Calculated properties

Compound & Symmetry & Theory & Remark & Result \\
\hline
strontium titanium oxide (Sr6TiO8) & Fm-3m, No. 225 & r²SCAN & - & electron Frohlich coupling 3.38; electron polaron binding 211 meV; electron polaron mass 1.9 m_e; hole Frohlich coupling 4.93; hole polaron binding 316 meV; mean longitudinal polar phonon 59 meV \\
manganese scandium indium fluoride (MnScInF6) & P312, No. 149 & r2SCAN+U & without LO-TO splitting & highest zone-center phonon 480 cm-1 \\